* Y4SiS3 (space group I4/mmm): r2SCAN density of states at the Fermi energy 0.31 per eV per atom
* Lu6Mn23 (space group Fm-3m): r2SCAN density of states at the Fermi energy 0.47 per eV per atom
* TaNi3Se4 (space group P-43m): r2SCAN density of states at the Fermi energy 0.32 per eV per atom
* NaGa2UI8 (space group P2/m): r2SCAN+U density of states at the Fermi energy 0.50 per eV per atom